{"formula": "Ag7CuNi4Sn4", "sg": "No. 6", "case": "+1% (010) biaxial strain", "xc": "PBE", "lattice constant a [Å]": 5.868, "lattice constant b [Å]": 4.401, "lattice constant c [Å]": 10.72, "density [g/cm³]": 9.291, "mean distance to the nearest neighbour [Å]": 2.695, "shortest distance from Ag to its first shell of neighbours [Å]": 2.703}
{"formula": "GeSSe", "sg": "No. 156", "xc": "PET-MAD-S 1.6+D3(BJ) (machine-learned potential)", "formation energy [eV/atom]": -0.26}
{"formula": "O5RuW", "sg": "No. 38", "case": "+0.75% (010) biaxial strain", "xc": "PBEsol", "volume [Å³/atom]": 13.0}
{"formula": "ordered W0.5Mo0.5Se2", "sg": "No. 164", "case": "at 1.5 GPa", "xc": "GFN1-xTB (tight binding)", "electron effective mass [m_e]": 0.94}
{"formula": "ordered SrHf0.5Ti0.5O3", "sg": "No. 87", "case": "-1.5% (001) biaxial strain", "xc": "PBE", "remark": "doubtful", "hole mass (harmonic mean over directions) [m_e]": 1.950}
{"formula": "Sr6SnGeO2", "sg": "Pmma", "case": "Pmma order with 33% unlike pairs", "xc": "SevenNet-l3i5 (machine-learned potential)", "energy relative to the Imm2 order [meV/atom]": 1.049}
{"formula": "Zr4Co7Ge6", "sg": "Im-3m", "xc": "PBE", "largest spin moment on one atom [μB]": 0.000}
{"formula": "MnAuSb", "sg": "F-43m", "case": "on the lattice of MnPtSb", "xc": "r2SCAN", "calculated band gap [eV]": 0.00}
{"formula": "BaNaAgSnSe4", "sg": "C2", "case": "at 2 GPa", "xc": "r2SCAN+D3(BJ)", "static dielectric constant": 11.9}
{"formula": "SrCo2O3", "sg": "Cmmm", "case": "spins ferromagnetic", "xc": "PBE", "magnetic moment [μB/atom]": 0.57}
{"formula": "BiGaSe2Te", "sg": "No. 156", "case": "at 1.5 GPa", "xc": "r2SCAN+D3(BJ)", "change in volume [%]": -3.843}
{"formula": "ordered SnS0.75Se1.25", "sg": "No. 8", "case": "Cm configuration, 54% heteroatomic pairs", "xc": "PET-OMat-S+D3(BJ) (machine-learned potential)", "volume [Å³/atom]": 24.6}